Simulation summary

MgO, Fe(Mg) center, net spin 4 μB at charge +2 and 5 μB at charge +1
functional: HISS
remark: this method missed its lab check
E(2+/+) - E_VBM: 0.39 eV
E_CBM - E(2+/+): 7.42 eV
lab value: MgO (Fm-3m): defect level below the conduction band = 3.31 eV (for Fe, donor, Fe2+/Fe3+ on Mg site, thermal ionisation, bulk), defect level below the conduction band = 3.31 eV (for Fe, donor, Fe2+ to Fe3+ on Mg site, thermal ionisation, bulk)

AlAs, nearest-neighbor Te(As)–Vac(As) pair, in its lowest form at each charge
functional: DFT (r2SCAN)
remark: the pair may not be bound; not checked against measurements
E(2+/0) - E_VBM: 0.72 eV
pressure coefficient of ε(+2/0) − E_V: -49 meV/GPa
d(E_C − E_T)/dp, +2/0 level: 29 meV/GPa

MgZn7Se8 [F-43m, no. 216], As(i) center, an ordered alloy
functional: DD-RSH-CAM
remark: a lower state may be missing; the guest may have taken a host atom's site; this method missed its lab check
E(3+/+) - E_VBM: 0.86 eV
E_CBM - E(3+/+): 2.34 eV

GaN, nearest-neighbor Mn(Ga)–H(i) pair, net spin 3 μB at charge +2 and 4 μB at charge +1
functional: hybrid DFT (HSE06)
remark: the pair isn't bound at some charges
E(2+/+) - E_VBM: 0.25 eV
E_CBM - E(2+/+): 2.97 eV

interstitial aluminum within the layer of free-standing single-layer 2H-WS2
functional: dielectric-dependent range-separated hybrid r2SCAN
remark: the same atoms are lower as another defect; such values missed their lab check
E(0/−) - E_VBM: 1.90 eV
E_CBM - E(0/−): 1.03 eV
CTL (0/-1) w.r.t. vacuum: -4.53 eV

HfO2 [P42/nmc], Er on Hf's site
functional: r2SCAN with HSE06 band edges
remark: the host's gap may be too narrow; the carriers probably lie mostly on the host's atoms; set by a bond between the host's own atoms, which hardly bind the guest; this method missed its lab check; 4f levels left out
E(+/−) - E_VBM: 1.35 eV
E_CBM - E(+/−): 5.02 eV

4H-SiC [P6_3mc, no. 186], nearest-neighbor C(Si)–Cl(C) pair, on the hexagonal site of C and the quasi-cubic site of Si, net spin 0 μB at charge +3 and 1 μB at charge +2, in a metastable form at charge +2
functional: HISS
remark: this method missed its lab check
E(3+/2+) - E_VBM: 1.14 eV
E_CBM - E(3+/2+): 2.54 eV

stibnite Sb2S3 [Pnma, no. 62], W(i) center
functional: hybrid DFT (HSE06)
remark: a lower state may be missing; spin-orbit coupling matters here, and is left out; less sure for a partly filled d or f shell; a charge may not be stable; this method missed its lab check
E(2−/4−) - E_VBM: 1.56 eV
E_CBM - E(2−/4−): 0.28 eV

B1 PbSe, O(i) center
functional: DD-RSH-CAM
remark: a lower state may be missing; spin-orbit coupling matters here, and is left out; this method missed its lab check
E(0/2−) - E_VBM: 0.14 eV
E_CBM - E(0/2−): 0.39 eV

Pb2ZrTiO6 [R3m], interstitial Pt
functional: DD-RSH-CAM
remark: a lower state may be missing; spin-orbit coupling matters here, and is left out; less sure for a partly filled d or f shell; a charge may not be stable; this method missed its lab check
E(4+/3+) - E_VBM: 1.26 eV
E_CBM - E(4+/3+): 3.15 eV
E(3+/2+) - E_VBM: 1.48 eV
E_CBM - E(3+/2+): 2.94 eV

InAl3As4 [P-43m, no. 215], Ar(i) center, an ordered alloy
functional: r2SCAN with HSE06 band edges
remark: the carriers may be the host's own; a lower state may be missing; a charge may not be stable
E(2+/0) - E_VBM: 0.28 eV
E_CBM - E(2+/0): 1.87 eV

1T-HfS2 [P-3m1], Ag on Hf's site
functional: DD-RSH-CAM
remark: less sure for a partly filled d or f shell; a lower state may be missing
E(−/2−) - E_VBM: 0.91 eV
E_CBM - E(−/2−): 1.16 eV
E(2−/3−) - E_VBM: 1.57 eV
E_CBM - E(2−/3−): 0.50 eV